First-principles data

AlAs3Ga2 (space group C222, #21) / DFT-PBE / directionally averaged hole effective mass (harmonic mean) 0.107 m0 / energy relative to the I-4m2 ordering 0.551 meV/atom
MgO2Sn (space group Pm, #6), 5 GPa / PBE+D3(BJ) (remark: doubtful) / directionally averaged hole effective mass (harmonic mean) 2.552 m0
GeO8Si2Sn (space group C2, #5), +1.6% strain along [100], no Poisson relaxation / PBE+D3(BJ) / directionally averaged hole effective mass (harmonic mean) 2.852 m0
CdInO4Sc (space group R3m, #160) / DFT (r2SCAN) / directionally averaged hole effective mass (harmonic mean) 2.180 m0
BBe2F2KO3 (space group R32, #155) / DFT-PBEsol / directionally averaged hole effective mass (harmonic mean) 2.560 m0
barium titanate (space group C222_1, #20), (001) in-plane biaxial strain of +1.6% / DFT-PBE / directionally averaged hole effective mass (harmonic mean) 1.707 m0
Cl6LiLuRb2 (space group R-3m, #166), using the Cs2LiLuCl6 cell parameters / DFT (r2SCAN) / directionally averaged hole effective mass (harmonic mean) 1.870 m0
Ge2HfO8Zr (space group Cm, #8) / DFT (r2SCAN) (remark: doubtful) / directionally averaged hole effective mass (harmonic mean) 4.463 m0
Pb2BiNbO6 (space group Pmm2), on the lattice of Ba2BiNbO6 / DFT-PBE (remark: doubtful) / directionally averaged hole effective mass (harmonic mean) 1.272 m0
InLiMn2Te4 (space group I-42m, #121) / DFT-PBEsol / directionally averaged hole effective mass (harmonic mean) 1.285 m0 / maximum atom-resolved spin moment 4.438 Bohr magnetons
AlB3N4 (space group Pm, #6), [100], [010] shear strain component = +3.6% / DFT (LDA) / directionally averaged hole effective mass (harmonic mean) 0.962 m0
Sn2GeSeTe2 (space group P3m1), -0.5% biaxial strain in the (0001) plane / GLLB-SC (remark: doubtful) / directionally averaged hole effective mass (harmonic mean) 0.093 m0
alpha-H2LiN (space group I-4, #82) / PBEsol+SOC / directionally averaged hole effective mass (harmonic mean) 3.914 m0
arsenic pentoxide (space group Fdd2, #43) / DFT-PBEsol (remark: doubtful) / directionally averaged hole effective mass (harmonic mean) 7.518 m0
InGa2Al3P6 (space group Cm), +0.8% uniaxial strain along [001] / PBEsol+D3 / directionally averaged hole effective mass (harmonic mean) 0.281 m0
griceite (lithium fluoride), uniaxial strain ε = +1.6% along [001] / DFT-PBEsol (remark: doubtful) / directionally averaged hole effective mass (harmonic mean) 2.411 m0